Computed values

r2SCAN on HSE06 geometries gives a Fe_Zr center in monoclinic zirconium oxide (space group P21/c, #14) (charge +1, spin 5/2, about C1 symmetry, nucleus: O with 1 Fe at 1.97 Å and 3 Zr at 2.21 to 2.36 Å, 1.97 Å from the atom with the most spin) an electric quadrupole interaction constant eQV_zz/h of O-17 of -3.78 MHz and a ∫(ρ↑ − ρ↓) dV over the atom's Voronoi cell of 0.026 electrons. DD-PBE0 on HSE06 geometries gives the V_O–Li_Zn center in indium gallium zinc oxide (space group P2/m, #10) (Ga and Zn ordered in rows, charge 0, spin 1/2, on the O site with 3 In and 1 Zn at a mean 2.12 Å, about Cs symmetry, nucleus: In with 5 O at 2.13 to 2.19 Å, with the most spin) (remark: this charge is never the stable one) a ¹¹⁵In nuclear quadrupole coupling constant of 170 MHz and a ∫(ρ↑ − ρ↓) dV over the atom's Voronoi cell of 0.172 electrons. optB88-vdW//rev-vdW-DF2 gives the elementary step acac* + CH3CH2OH* -> Hacac* + CH3CH2O* on the Rh(111) surface (Hacac: acetylacetone (enol), acac: acetylacetonate) (remark: not checked against measurements) a ΔEr (each adsorbed species calculated separately) of -0.09 eV. HSE06 hybrid DFT gives a Si_Se center in hexagonal cadmium(II) selenide (remark: spin-orbit coupling matters here, and is left out) a (2+/0) CTL above the VBM of 0.82 eV, a (2+/0) CTL below the CBM of 0.77 eV, a (0/-) CTL above the VBM of 1.15 eV and a (0/-) CTL below the CBM of 0.43 eV.